Calculations on FeHf4Si (space group P4/mcc, tetragonal) with r2SCAN yield a magnetization of 0.090 T and a spin polarization at the Fermi level of -10 %. Calculations on TaCo2Ni (space group I-4m2) with r2SCAN yield a magnetization of 0.50 T and a spin polarization at the Fermi level of -33 %. Calculations on Ti5Fe4Co (space group P4/mmm) with r2SCAN yield a magnetization of 0.10 T and a spin polarization at the Fermi level of 54 %. With r2SCAN, we obtain for perovskite CaO3Rh (space group Pnma, orthorhombic) a magnetization of 0.21 T and a spin polarization at the Fermi level of -100 %. Calculations on rubidium cobalt fluoride (space group Cmcm, orthorhombic) with r2SCAN+U yield a magnetization of 0.16 T. With r2SCAN, we obtain for Al2Ca6FN (space group Fm-3m, cubic) a magnetization of 0.030 T and a spin polarization at the Fermi level of 16 %. Calculations on Co2NiO6Rh (space group R3, rhombohedral) with r2SCAN+U yield a magnetization of 0.36 T and a spin polarization at the Fermi level of 100 %. Calculations on Ba3O6Sb (space group R-3, rhombohedral) with r2SCAN yield a magnetization of 0.066 T and a spin polarization at the Fermi level of -100 %. With r2SCAN+U, we obtain for Ag2Br8NpPb (space group P-1, triclinic) a magnetization of 0.086 T. Calculations on MoNb3O12Sr4 (space group Im-3m, cubic) with r2SCAN+U yield a magnetization of 0.044 T and a spin polarization at the Fermi level of -100 %. Calculations on C24H22Cl2CoN6O2 (space group P-1, triclinic) with r2SCAN+rVV10 yield a magnetization of 0.061 T. With r2SCAN+U, we obtain for FeMn2O9Sr3 (space group P-3m1, trigonal) a magnetization of 0.81 T and a spin polarization at the Fermi level of -89 %. Calculations on BaYCo4P4 (space group P4/mmm) with r2SCAN yield a magnetization of 0.22 T and a spin polarization at the Fermi level of -9 %. Calculations on Na3CeV2Se6 (space group C2/m) with r2SCAN yield a magnetization of 0.21 T and a spin polarization at the Fermi level of 100 %. Calculations on PtY3 (space group Pnma, orthorhombic) with r2SCAN yield a magnetization of 0.059 T and a spin polarization at the Fermi level of 15 %. Calculations on Fe6PtRh (space group P4/mmm, tetragonal) with r2SCAN yield a magnetization of 2.16 T and a spin polarization at the Fermi level of -49 %. Calculations on O12Sc5Tc2 (space group C2/m, monoclinic) with r2SCAN yield a magnetization of 0.055 T. Calculations on NSb2Sr4 (space group I4/mmm, tetragonal) with r2SCAN+rVV10 yield a magnetization of 0.018 T and a spin polarization at the Fermi level of -22 %. Calculations on Cu4CrS4 (space group I-42m) with r2SCAN yield a magnetization of 0.15 T and a spin polarization at the Fermi level of 100 %. With r2SCAN, we obtain for LaY2Co9 (space group R-3m) a magnetization of 0.78 T and a spin polarization at the Fermi level of -50 %. Calculations on CrIr8 (space group I4/mmm, tetragonal) with r2SCAN yield a magnetization of 0.043 T and a spin polarization at the Fermi level of 15 %. Calculations on Ti5FeCo6 (space group Immm) with r2SCAN yield a magnetization of 0.68 T and a spin polarization at the Fermi level of 58 %. Calculations on C13H11CoNO6 (space group P-1) with r2SCAN+rVV10 yield a magnetization of 0.12 T. Calculations on Br8In2Np (space group C2/m, monoclinic) with r2SCAN+rVV10 yield a magnetization of 0.086 T.